Computed values

compound  case  method  remark  2D density of O(film)···Hf(electrode) close contacts [per nm²]  d_min(O_film–Hf_electrode) [angstrom]  average O(film)–Hf(electrode) bond length [angstrom]  2D density of Zr(film)···N(electrode) close contacts [per nm²]  d_min(Zr_film–N_electrode) [angstrom]  average Zr(film)–N(electrode) bond length [angstrom]
HfN/Hf0.5Zr0.5O2/HfN capacitor (polar Pca2_1 (001) film, (110) electrodes, short-circuited)  8 cation planes thick, ordered alloy, rock-salt HfN strained to fit the film, abrupt single-domain model, polarization counted from cubic fluorite, at the interface that the polarization points toward  r2SCAN+rVV10  not checked against measurements; the electrode is strained by up to 5.1%; the film reconstructed here  13.9  2.06  2.16  5.0  2.19  2.31